Simulation summary

Co4CuAg3 (space group P-6m2) by PET-OMat-S (machine-learned potential) => volume 13.8 Å³ per atom
CoCu (space group P63/mmc), (10-10) facet, 8.5 Å thin film by DFT-PBEsol => density of states within about 0.2 eV of the Fermi level 0.921 states/eV per atom, spin polarisation near the Fermi level -61.44 %, largest spin moment on one atom 1.719 μB
CuSnO2 (space group P4mm) by MACE-MPA-0 (machine-learned potential) (remark: doubtful: it includes the strain energy of another functional's geometry) => formation energy -0.94 eV per atom
WC-type NbN (space group P-6m2), (11-20) facet, 7.3 Å thin film by rev-vdW-DF2 => work function 4.28 eV [experiment: NbN (phase not stated): work function 3.92 eV]
Al (space group Fm-3m), neutral N interstitial, 27-atom cell, from the pure elements by DFT-r2SCAN => formation energy -0.88 eV
theta-TaN, (11-20) facet, 5.9 Å thin film by PET-MAD-S 1.6 (machine-learned potential) => surface energy 3.30 J/m²
HfTiS2Se2 (space group P2/m), two-dimensional crystal, thickness of 2 layers by rVV10 => electron affinity 5.60 eV
GaBN2 (space group P3m1), neutral V_{N} (next to 3 B and 1 Ga), vs. pure elements, 36 atoms/cell by PET-OMat-S (machine-learned potential) => formation energy 2.76 eV
Sn3Se2S4, two-dimensional crystal by PBE0@PBE => theoretical widest gap near the Fermi level 2.701 eV, theoretical gap between filled and empty levels 2.701 eV
MnFeTe2 (space group P-3m1) by DFT-PBE => mean Fermi velocity 3.594 10⁵ m/s, largest spin moment on one atom 3.644 μB
wolframite-type ScTaO4 (space group P2/c) by DFT-r2SCAN => theoretical widest gap near the Fermi level 4.669 eV, theoretical gap between filled and empty levels 4.669 eV
Pt (space group Fm-3m), (001) surface, 3.9 Å film by DFT (LDA) => surface energy 2.42 J/m² [experiment: Pt (Fm-3m): mean surface energy 2.28 J/m² (solid at melting point)]
ZrPtSi2 (space group Pmc21), (010) facet, 6.9 Å thin film by DFT-PBEsol => surface energy 2.50 J/m²
marcasite-type RuSb2 (space group Pnnm), (010) facet, 6.7 Å thin film by DFT-r2SCAN (remark: doubtful: it includes the strain energy of another functional's geometry) => surface energy 1.14 J/m²
MnSe (space group P63/mmc), (10-10) facet, 9.8 Å thin film by DFT-PBE (remark: not the ground state; doubtful: it includes the strain energy of another functional's geometry) => surface energy 0.39 J/m²
HfSeTe (space group P-3m1), sheet, 1 layer by DFT (LDA) => cleavage energy 0.32 J/m²